Calculated properties

a-InGaZnO$_4$ (6.9 OH/nm²), band of the O-H stretch of OH bonded to Ga (one mode per cell) at the reacting site before the step O-GaMe2* + H2O → O-GaMe(OH)* + CH4 (earlier: GaMe3 binds at O-H and loses Me as CH4), supercell cross-section 1.2 nm²; rev-vdW-DF2 (remark: not checked against measurements; one small patch, and a learned potential made the glass); absolute IR intensity A per cell (E-field perpendicular to the surface): 3.9 km/mol
amorphous mixed oxide of indium, gallium and zinc in the atomic proportions 2:3:1, In atom (bonded to 5 O; to 6 O without the defect; 3.99 Å from the defect) at an O vacancy (charge 0; the missing O was bonded to 1 In, 2 Ga and 1 Zn; nearest metals In at 1.6 Å, Ga at 1.7 Å, Ga at 2.3 Å, Zn at 2.8 Å and Ga at 3.4 Å); LAK on r²SCAN geometries (remark: such values missed their lab check, which had only other elements; a learned potential made the glass); ¹¹⁵In quadrupolar coupling constant C_Q: -151 MHz
bare Si0.5Ge0.5(100), with buckled dimers (p(2×2)), N atom (in H6NSi2; bonded to 2 Si, and to Si of the surface) of reacted trisilylamine (split into SiH3 (on Ge) and H6NSi2 (on Si)), coverage 0.82 per nm²; r²SCAN ΔSCF on r²SCAN+rVV10 geometries (remark: its lab check passed, but had no case like this; one random arrangement of the alloy; other products may be lower); N 1s core-level binding energy (CLBE, from the surface's pre-adsorption vacuum level, aligned to one measured peak): 402.35 eV
SiMe3(NMe2) adsorbed on α-quartz SiO2(0001) with 9.7 F per nm², coverage 0.70 × 10¹⁴ cm⁻², molecular state; r²SCAN+rVV10; net atoms-in-molecules (Bader) charge on the adsorbate: 0.12 e; ΔE$_{vac}$ on adsorption: -1.20 eV